Calculated properties

HfPd2Cu in P4/mmm
functional: DFT-PBEsol
average volume per atom: 15.3 A^3/atom

orpiment (As2S3), +2% biaxial strain in the (010) plane
functional: r2SCAN+D3(BJ)
distance from S to its farthest first-shell neighbor: 2.304 Å
ε_⊥ (normal to the (010) plane): -0.942 %

ZnHfN2 in P3m1
functional: DFT-r2SCAN
heat of formation: -1.17 eV/atom

MoAu8 in I4/mmm
functional: HISS
calculated band gap: 0.00 eV

AgIn3Sb2Te2 in P-4m2
functional: SCAN+rVV10
average volume per atom: 33.8 A^3/atom

La2Zn6SiGe in Amm2
functional: DFT-r2SCAN
density of electronic states g(E) within roughly 0.2 eV on either side of the Fermi level: 0.244 states/eV per atom

C24H18NPS in P-1
functional: rVV10
distance from N to its farthest first-shell neighbor: 1.429 Å

CdGaBiSe in R3m
functional: DFT-PBEsol
C33: 85.35 GPa
C44: 15.28 GPa
VRH Poisson's ratio: 0.322
longitudinal wave velocity of the polycrystalline aggregate: 3.286 km/s
isotropic aggregate V_S: 1.685 km/s
Debye temperature from elastic wave velocities: 181.0 K

Ir2P3N in P21
functional: HSE03
calculated band gap: 0.80 eV

Ta3NbO10 in Cm
functional: DFT-r2SCAN
average volume per atom: 13.9 A^3/atom

Hf3C2 in P-3m1
functional: WC
density of electronic states g(E) within roughly 0.2 eV on either side of the Fermi level: 0.498 states/eV per atom

C26H12S8 in P-1
functional: DD-RSH-CAM
remark: doubtful: the cell may not be fully relaxed
calculated minimum vertical band gap: 2.792 eV